Simulation summary

At the r2SCAN meta-GGA level, tetragonal PdRhTh$_4$ in I422, no. 97 shows an average volume per atom of 26 Å³/atom.

According to r2SCAN+rVV10, tetragonal H$_2$NaRb in P4/nmm, no. 129 has an average volume per atom of 20 Å³/atom.

At the DFT (PBEsol) level, BaBi2Sb in P4/mmm shows a formation enthalpy of -0.5 eV/atom.

At the r2SCAN+rVV10, averaged at 300 K level, tetragonal PtSe$_4$SiTl$_2$ in I4/mcm, no. 140 shows a mean hole effective mass m$_h$* of 0.456 mₑ.

According to DFT (PBEsol), orthorhombic Ba$_3$NPt in Cmcm, no. 63 has a net magnetization of 0.1 Bohr magnetons per atom.

At the an optimally tuned hybrid (PBE-based) level, orthorhombic O$_2$Te in Fdd2, no. 43 shows a tuned fraction of short-range exact exchange of 21.9 % and a spread of the Wannier function used for tuning of 1.04 Å².

At the r2SCAN meta-GGA level, trigonal CuO$_5$RhZn$_3$ in P3m1, no. 156 shows a formation enthalpy of -1.3 eV/atom.

At the r2SCAN meta-GGA level, orthorhombic AuNaSn in Pnma, no. 62 shows a bulk modulus of 51 GPa, a shear modulus of elasticity of 19 GPa and an elastic modulus of 50 GPa.

At the HSE06 hybrid DFT level, trigonal NOPTh$_2$ in P3m1, no. 156 shows a theoretical E$_g$^dir of 2.18 eV.

According to r2SCAN+rVV10, monoclinic Se$_2$Si in P2$_1$/c, no. 14 has a m*$_{DOS}$,e of 1.03 mₑ, an electron effective mass in the lightest direction of 0.48 mₑ, a heaviest principal electron mass of 0.80 mₑ, an energy of the next band above the CBM at the same k-point, relative to the CBM of 0.42 eV, a valence-band DOS effective mass of 3.83 mₑ and a m$_h$* along the lightest direction of 1.18 mₑ.

According to derived from perturbation theory for the dielectric response (r2SCAN), tetragonal CaS$_2$Sn in I4$_1$/amd, no. 141 has a largest principal refractive index of 3.99 and an average Sn BEC of 4.97 e.

At the r2SCAN+rVV10, averaged at 300 K level, tetragonal Cl$_4$I$_2$Rb$_2$Se in I4/m, no. 87 shows a mean hole effective mass m$_h$* of 1.53 mₑ.